First-principles data

amorphous gallium-zinc oxide (1:1 Ga:Zn), O atom (bonded to 2 Ga and 1 Zn at 1.83 to 2.03 Å), defect-free, quenched sample 2 by r2SCAN (remark: such values missed their lab check; a learned potential made the glass; the sign means little, as η is near 1) => ¹⁷O QCC (C_Q) 4.70 MHz, quadrupolar asymmetry parameter η_Q 0.91
amorphous-phase InGaZnO₄, O atom (neighbours Ga at 1.81 Å (which has 4 O), In at 2.06 Å (4 O), In at 2.15 Å (6 O); 3.75 Å from the defect) at interstitial H (charge -1; as H on metal; nearest metals In at 1.9 Å, In at 2.2 Å, Ga at 2.6 Å, Ga at 2.6 Å and Zn at 2.8 Å) by LAK on r2SCAN geometries (remark: such values missed their lab check; a learned potential made the glass; usually not the lowest form at this charge) => ¹⁷O QCC (C_Q) 3.91 MHz, quadrupolar asymmetry parameter η_Q 0.39
amorphous In-Ga-Zn-O (In:Ga:Zn = 10:1:1), O atom (bonded to 2 In and 2 Zn; 3.56 Å from the defect) at an O vacancy holding two H (charge +2; as one H on metal and a hydroxyl; the missing O was bonded to 3 In and 1 Zn; nearest metals In at 1.9 Å, In at 2.3 Å, Zn at 2.6 Å, In at 2.8 Å and In at 3.4 Å) by LAK on r2SCAN geometries (remark: such values missed their lab check; a learned potential made the glass) => ¹⁷O QCC (C_Q) 1.98 MHz
amorphous In-Ga-Zn-O (In:Ga:Zn = 2:2:1), O atom (neighbours In at 2.09 Å (which has 5 O), In at 2.11 Å (5 O), Ga at 2.14 Å (5 O), In at 2.19 Å (6 O); 3.52 Å from the defect) at interstitial H (charge -1; as H on metal; nearest metals In at 1.9 Å, In at 2.0 Å, Zn at 2.5 Å, Ga at 2.7 Å and Zn at 3.1 Å) by HSE06 on r2SCAN geometries (remark: such values missed their lab check; a learned potential made the glass; usually not the lowest form at this charge; includes a lasting rearrangement of the glass) => ¹⁷O QCC (C_Q) -1.54 MHz, quadrupolar asymmetry parameter η_Q 0.52
amorphous gallium-zinc oxide (2:1 Ga:Zn), O atom (bonded to 3 Ga; 2.67 Å from the defect) at an O vacancy holding one H (charge -1; as H on metal; the missing O was bonded to 2 Ga and 2 Zn; nearest metals Ga at 1.1 Å, Ga at 1.7 Å, Zn at 2.5 Å, Ga at 3.2 Å and Zn at 3.4 Å) by HSE06 on r2SCAN geometries (remark: such values missed their lab check; a learned potential made the glass; metals trap two of the electrons, and in HSE06 such forms are almost never as stable as charge +1; includes a lasting rearrangement of the glass) => ¹⁷O QCC (C_Q) 6.35 MHz
amorphous In2O3, O atom (bonded to 4 In; 3.30 Å from the defect) at interstitial H (charge +1; as a hydroxyl; nearest metals In at 2.6 Å, In at 2.7 Å, In at 2.8 Å, In at 2.9 Å and In at 3.1 Å) by LAK on r2SCAN geometries (remark: such values missed their lab check; a learned potential made the glass) => ¹⁷O QCC (C_Q) -1.95 MHz
amorphous In-Ga-Zn-O (In:Ga:Zn = 5:1:3), O atom (bonded to 1 In, 1 Ga and 1 Zn at 1.77 to 2.18 Å), defect-free, quenched sample 1 by r2SCAN with semicore states (remark: such values missed their lab check; a learned potential made the glass) => ¹⁷O QCC (C_Q) 4.21 MHz
amorphous In-Ga-Zn-O (In:Ga:Zn = 1:1:4), O atom (bonded to 1 In, 1 Ga and 2 Zn; 3.66 Å from the defect) at interstitial H (charge -1; as a hydroxyl; nearest metals Zn at 2.4 Å, Zn at 2.5 Å, Ga at 2.5 Å, Ga at 2.8 Å and In at 3.2 Å) by HSE06 on r2SCAN geometries (remark: such values missed their lab check; a learned potential made the glass; it may ionize in a larger cell; metals trap two of the electrons, and in HSE06 such forms are almost never as stable as charge +1; includes a lasting rearrangement of the glass; the sign means little, as η is near 1) => ¹⁷O QCC (C_Q) 2.69 MHz
amorphous In-Ga-Zn oxide (In:Ga:Zn = 4:1:1), O atom (bonded to 2 Ga and 1 Zn; 3.52 Å from the defect) at interstitial H (charge +1; as a hydroxyl; nearest metals In at 2.7 Å, In at 2.8 Å, In at 2.9 Å, In at 3.0 Å and In at 3.1 Å) by r2SCAN (remark: such values missed their lab check; a learned potential made the glass; includes a lasting rearrangement of the glass) => ¹⁷O QCC (C_Q) 5.37 MHz, quadrupolar asymmetry parameter η_Q 0.28
amorphous In-Ga-Zn-O (In:Ga:Zn = 3:1:1), O atom (bonded to 2 In and 1 Ga at 1.89 to 2.24 Å), defect-free, quenched sample 1 by LAK on r2SCAN geometries (remark: such values missed their lab check; a learned potential made the glass) => ¹⁷O QCC (C_Q) 3.62 MHz
amorphous In-Ga oxide (In:Ga = 3:1), O atom (bonded to 2 In and 1 Ga; 3.37 Å from the defect) at an O vacancy holding one H (charge -1; as H on metal; the missing O was bonded to 1 In and 2 Ga; nearest metals Ga at 1.7 Å, Ga at 1.9 Å, In at 2.0 Å, In at 3.2 Å and Ga at 3.2 Å) by LAK on r2SCAN geometries (remark: such values missed their lab check; a learned potential made the glass; it may ionize in a larger cell; metals trap two of the electrons, and in HSE06 such forms are almost never as stable as charge +1) => ¹⁷O QCC (C_Q) 3.47 MHz
amorphous In-Zn oxide (In:Zn = 5:1), O atom (bonded to 3 In and 1 Zn; 2.88 Å from the defect) at interstitial H (charge +1; as a hydroxyl; nearest metals Zn at 2.2 Å, In at 2.5 Å, In at 2.5 Å, Zn at 2.7 Å and In at 2.8 Å) by HSE06 on r2SCAN geometries (remark: such values missed their lab check; a learned potential made the glass) => ¹⁷O QCC (C_Q) 5.24 MHz
amorphous In-Ga oxide (In:Ga = 1:5), O atom (bonded to 3 Ga at 1.78 to 1.99 Å), defect-free, quenched sample 2 by r2SCAN with semicore states (remark: such values missed their lab check; a learned potential made the glass) => ¹⁷O QCC (C_Q) 5.89 MHz
amorphous In-Ga-Zn oxide (In:Ga:Zn = 1:3:6), O atom (bonded to 2 Ga and 1 Zn; 3.97 Å from the defect) at interstitial H (charge +1; as a hydroxyl; nearest metals Zn at 2.4 Å, Zn at 2.5 Å, Zn at 2.6 Å, Zn at 2.8 Å and Zn at 2.9 Å) by HSE06 on r2SCAN geometries (remark: such values missed their lab check; a learned potential made the glass; includes a lasting rearrangement of the glass) => ¹⁷O QCC (C_Q) 5.17 MHz
amorphous In-Zn oxide (In:Zn = 1:1), O atom (bonded to 2 In and 1 Zn; 2.46 Å from the defect) at interstitial H (charge +1; as a hydroxyl; nearest metals Zn at 2.3 Å, Zn at 2.5 Å, In at 2.7 Å, Zn at 2.7 Å and In at 2.9 Å) by LAK on r2SCAN geometries (remark: such values missed their lab check; a learned potential made the glass; includes a lasting rearrangement of the glass) => ¹⁷O QCC (C_Q) 4.90 MHz
amorphous In-Ga-Zn-O (In:Ga:Zn = 1:2:1), O atom (bonded to 2 Ga and 1 Zn at 1.79 to 1.96 Å), defect-free, quenched sample 4 by r2SCAN with semicore states (remark: such values missed their lab check; a learned potential made the glass) => ¹⁷O QCC (C_Q) 4.74 MHz